Computed values

compound	system	theory	remark	result
α-cristobalite SiO2(101) with 4.9 single silanols per nm²	reaction O-SiH2(NEt2)* + N2H4 → O-SiH2(NHNH2)* + HNEt2 (co-reactant's ligand exchange; following O-H* + SiH2(NEt2)2 → O-SiH2(NEt2)* + HNEt2; the grafted Si is bonded to one O of the surface), 1.63 nm² cell	r2SCAN+rVV10	-	outward dipole moment change Δμ per cell after the reaction step, relative to the surface before it, excluding any gas-phase product 0.12 e Å
Si(001)/SiO₂/ZrO₂ stack	O atom (bonded to 2 Si at 1.60 to 1.68 Å with an angle of 146°; 2.5 Å from the defect's centre; at the Si/SiO2 interface at the channel's upper face) at interstitial H (charge +1; 0.9 Å into the Si from the Si/SiO2 interface at the channel's upper face) in a stack	PBEsol ΔSCF on HSE06 geometries	atoms' shifts narrowly missed their lab check; one small model of the interface; a final state kept from drawing electrons into an empty level	ΔE_B(O 1s) relative to the same atom in the defect-free system 0.83 eV; O 1s core-level shift in the initial-state approximation, with respect to the same atom in the absence of the defect 0.80 eV; final-state contribution to the O 1s core-level shift relative to the same atom without the defect 0.03 eV